First-principles data

1. hexagonal LaTeF (P6₃/mmc): HSE06+SOC undoped Seebeck coefficient (900 K) -311 μV/K
2. hexagonal CdO (P6₃mc): r2SCAN+SOC (remark: The undoped crystal's own electrons and holes change the coefficient by 10 μV/K or more up to 10¹⁹ per cm³ at 300 K, up to 10²⁰ at 600 K and up to 10²⁰ at 900 K, and the second set's often at heavier doping and lower temperature too. Those values, of which some even have their sign reversed, hang on the gap, and on giving electrons and holes the same relaxation time. r2SCAN usually makes a gap too narrow. HSE06 gives these bands a gap of 1.03 eV) undoped Seebeck coefficient (300 K) -137 μV/K, undoped Seebeck coefficient (600 K) -104 μV/K, undoped Seebeck coefficient (900 K) -94 μV/K
3. half-Heusler MgCuSb: HSE06+SOC undoped Seebeck coefficient (300 K) -1 μV/K, undoped Seebeck coefficient (600 K) -1 μV/K, undoped Seebeck coefficient (900 K) -1 μV/K
4. Cu2MoS4 (P-42m): r2SCAN+SOC (remark: The undoped crystal's own electrons and holes change the coefficient by 10 μV/K or more up to 10¹⁸ per cm³ at 900 K, and the second set's often at heavier doping and lower temperature too. Those values hang on the gap, and on giving electrons and holes the same relaxation time. r2SCAN usually makes a gap too narrow. HSE06 gives these bands a gap of 1.82 eV) undoped Seebeck coefficient (a, 600 K) 266 μV/K, undoped Seebeck coefficient (a, 900 K) 253 μV/K, undoped Seebeck coefficient (c, 600 K) -137 μV/K, undoped Seebeck coefficient (c, 900 K) -98 μV/K